Simulation summary

Task: estimate the harmonic transition-state theory on rev-vdW-DF2 result for the reaction Ru(Me-amd)2(CO)2* → Ru(Me-amd)2(CO)* + CO* on Ru(0001) precovered with 10.1 H per nm² (1.59 nm² cell, Me-amd: N,N'-dimethylacetamidinate) (remark: this method missed its lab check on clean surfaces' barriers; the search may have missed a lower arrangement of the layer; may be too fast, as any rise to the separated fragments isn't counted).
Answer: 400 °C forward rate constant, log10(k/s⁻¹) 10.3

Task: estimate the harmonic transition-state theory on optB88-vdW//rev-vdW-DF2 result for HI* → H* + I* on PF<sub>3</sub>-precovered Ir(111) (2.9 PF<sub>3</sub>/nm²) (supercell area of 1.03 nm²) (remark: the same calculation in rev-vdW-DF2 missed its lab check on clean surfaces' barriers; the saddle is mainly another motion than the bond's breaking).
Answer: 200 °C forward rate constant, log10(k/s⁻¹) 11.2, 300 °C forward rate constant, log10(k/s⁻¹) 11.5, 400 °C forward rate constant, log10(k/s⁻¹) 11.6 and base-10 logarithm of the per-site reverse rate constant in s⁻¹ at 300 °C and unit coverages -1.2

Q: What does harmonic transition-state theory on optB88-vdW//rev-vdW-DF2 give for the reaction Hf(CH3O)(MeCp)2(NH2)* + H* → Hf(MeCp)2(NH2)* + CH3OH* on Hf/N-terminated HfN(100) (remark: the same calculation in rev-vdW-DF2 missed its lab check on barriers; the barrier may be too low, as DFT didn't follow the whole path; the barrier may be far too high, as the path may not begin at the reactant's lowest pose)?
A: The log10(k<sub>f</sub>/s⁻¹) at 200 °C, per site at unit coverages is -22.5, the log10(k<sub>f</sub>/s⁻¹) at 300 °C, per site at unit coverages is -16.2, the log10(k<sub>f</sub>/s⁻¹) at 400 °C, per site at unit coverages is -11.8 and the base-10 logarithm of the per-site reverse rate constant in s⁻¹ at 300 °C and unit coverages is 2.3.

Task: estimate the harmonic transition-state theory on r2SCAN+rVV10//rev-vdW-DF2 result for the reaction Al(N(CH3)2)3* → Al(N(CH3)2)2* + N(CH3)2* on Al-terminated θ-CuAl2(001) precovered with 2.2 Me-amd per nm² (1.83 nm² cell, Me-amd: N,N'-dimethylacetamidinate) (remark: the same calculation in rev-vdW-DF2 missed its lab check on clean surfaces' barriers; the layer rearranges into a higher form than its reference, and a lower one may exist; the layer has a lower arrangement that the search missed; may be too fast, as any rise to the separated fragments isn't counted).
Answer: 200 °C forward rate constant, log10(k/s⁻¹) -1.1, 300 °C forward rate constant, log10(k/s⁻¹) 1.4 and 400 °C forward rate constant, log10(k/s⁻¹) 3.2

Task: estimate the harmonic transition-state theory on RPBE//rev-vdW-DF2 result for the reaction Ni(acac)2* → Ni(acac)* + acac* on Ni/Si-terminated NiSi(111) precovered with 2.6 N(CH3)2 per nm² (1.54 nm² cell, acac: acetylacetonate) (remark: the layer rearranges into a higher form than its reference, and a lower one may exist; an adsorbed state may be short-lived; a lower path may have been missed; may be too fast, as any rise to the separated fragments isn't counted; DFT didn't follow the whole path; the reactant is unbound in this method, so this means little).
Answer: 200 °C forward rate constant, log10(k/s⁻¹) 13.0, 300 °C forward rate constant, log10(k/s⁻¹) 13.1 and 400 °C forward rate constant, log10(k/s⁻¹) 13.1

Q: What does harmonic transition-state theory on RPBE//rev-vdW-DF2 give for the reaction Al(C2H5)3Br* → Al(C2H5)2Br* + C2H5* on Al-terminated D023-ZrAl3(110)?
A: The 200 °C forward rate constant, log10(k/s⁻¹) is 8.4, the 300 °C forward rate constant, log10(k/s⁻¹) is 9.2, the 400 °C forward rate constant, log10(k/s⁻¹) is 9.7 and the base-10 logarithm of the per-site reverse rate constant in s⁻¹ at 300 °C and unit coverages is 5.7.

Task: estimate the harmonic transition-state theory on rev-vdW-DF2 result for the reaction Mo(CH2CHCH2)(Cp)* → Mo(CH2CHCH2)* + (Cp)* on Mo(111) (remark: this method missed its lab check on barriers; an adsorbate's ring lies on the surface, and has nearly left its metal; DFT didn't follow the whole path).
Answer: 200 °C forward rate constant, log10(k/s⁻¹) 2.7, 300 °C forward rate constant, log10(k/s⁻¹) 4.4 and 400 °C forward rate constant, log10(k/s⁻¹) 5.7

Task: estimate the harmonic transition-state theory on RPBE//rev-vdW-DF2 result for the bond scission of adsorbed BH<sub>2</sub> that gives BH* and H* on rhodium (100).
Answer: 200 °C forward rate constant, log10(k/s⁻¹) 12.1, 300 °C forward rate constant, log10(k/s⁻¹) 12.4, 400 °C forward rate constant, log10(k/s⁻¹) 12.5 and base-10 logarithm of the per-site reverse rate constant in s⁻¹ at 300 °C and unit coverages 10.4

Task: estimate the harmonic transition-state theory on rev-vdW-DF2 result for the reaction CCOH* → CCO* + H* on Al/Ru-terminated RuAl(110) (remark: this method missed its lab check on barriers).
Answer: 200 °C forward rate constant, log10(k/s⁻¹) 5.3, 300 °C forward rate constant, log10(k/s⁻¹) 6.6, 400 °C forward rate constant, log10(k/s⁻¹) 7.5 and base-10 logarithm of the per-site reverse rate constant in s⁻¹ at 300 °C and unit coverages -1.3

Task: estimate the harmonic transition-state theory on rev-vdW-DF2 result for Al(CH<sub>3</sub>CH(CH<sub>2</sub>)CH<sub>3</sub>)* + H* → Al* + CH<sub>3</sub>CH(CH<sub>3</sub>)CH<sub>3</sub>* at the Al-terminated NiAl(100) surface (remark: this method missed its lab check on barriers).
Answer: log10(k<sub>f</sub>/s⁻¹) at 200 °C, per site at unit coverages -6.6, log10(k<sub>f</sub>/s⁻¹) at 300 °C, per site at unit coverages -3.2, log10(k<sub>f</sub>/s⁻¹) at 400 °C, per site at unit coverages -0.8 and base-10 logarithm of the per-site reverse rate constant in s⁻¹ at 300 °C and unit coverages -0.7